Task: estimate the HSE06 ΔSCF result for a Hf atom (bonded to 6 O at 1.95 to 2.32 Å; 2.7 Å from the defect's centre; 1.3 Å into the orthorhombic Hf0.5Zr0.5O2 from the interface) at an O vacancy (charge +2; 3.0 Å into the orthorhombic Hf0.5Zr0.5O2 from the interface) in a stack of o-Hf0.5Zr0.5O2(100)/a-SiO2 heterostructure (remark: atoms' shifts narrowly missed their lab check; one small model of the interface; the alloy is an ordered stand-in; the frozen core made Hf's shifts 21% too large in test molecules).
Answer: core-level Hf 4f binding-energy shift (relative to the mean line inside the orthorhombic Hf0.5Zr0.5O2 without the defect) 0.20 eV

Task: estimate the HSE06 ΔSCF result for a Hf atom (bonded to 8 O at 2.00 to 2.60 Å; 3.4 Å from the defect's centre; 3.0 Å into the amorphous HfO2 from the interface) at an O vacancy with added N (charge +5; 0.3 Å into the amorphous HfO2 from the interface) in a stack of bilayer of a-HfO2 on top of a-InGa3Zn2O8 (remark: atoms' shifts narrowly missed their lab check; one small model of the interface; includes a wider rearrangement of the stack; atoms move off their sites; the frozen core made Hf's shifts 21% too large in test molecules).
Answer: core-level Hf 4f binding-energy shift (relative to the same atom without the defect) 0.64 eV

Task: estimate the HSE06 ΔSCF result for a Hf atom (bonded to 5 O at 1.98 to 2.29 Å; 2.1 Å from the defect's centre; 1.2 Å into the amorphous HfO2 from the SiO2/HfO2 interface nearest the channel's upper face) at an O vacancy (charge 0; 2.7 Å into the amorphous HfO2 from the SiO2/HfO2 interface nearest the channel's upper face) in a stack of HfO2/SiO2 gate stack on Si(001) (remark: atoms' shifts narrowly missed their lab check; one small model of the interface; a final state kept from drawing electrons into an empty level; the frozen core made Hf's shifts 21% too large in test molecules).
Answer: core-level Hf 4f binding-energy shift (relative to the mean line inside the amorphous HfO2 without the defect) -0.87 eV

Task: estimate the r2SCAN ΔSCF result for a Hf atom (bonded to 1 N at 2.06 Å and 5 O at 2.09 to 2.41 Å; bonded to the added N; 2.9 Å into the monoclinic HfO2(001) from the electrode's outer plane) at N on O's site (1.7 Å into the monoclinic HfO2(001) from the electrode's outer plane) in a stack of (001)-oriented monoclinic HfO2 between (001)-oriented Ti3AlC electrodes (remark: atoms' shifts narrowly missed their lab check; one small model of the interface; atoms move off their sites; the stack's own moments are left out; without the defect, a final state screened by an electron from the metal, up to 1 eV under the poorly screened one; a final state screened by an electron from the metal, up to 1 eV under the poorly screened one; the frozen core made Hf's shifts 21% too large in test molecules).
Answer: core-level Hf 4f binding-energy shift (relative to the same atom without the defect) -0.59 eV

Q: What does r2SCAN ΔSCF on HSE06 geometries give for a Hf atom (bonded to 6 O at 1.97 to 2.19 Å; 2.7 Å from the defect's centre; 1.7 Å into the monoclinic HfO2 from the interface) at interstitial H (charge +1; 0.2 Å into the monoclinic HfO2 from the interface) in a stack of m-HfO2(001)/a-SiO2 heterostructure (remark: atoms' shifts narrowly missed their lab check; one small model of the interface; the frozen core made Hf's shifts 21% too large in test molecules)?
A: The core-level Hf 4f binding-energy shift (relative to the same atom without the defect) is 0.77 eV.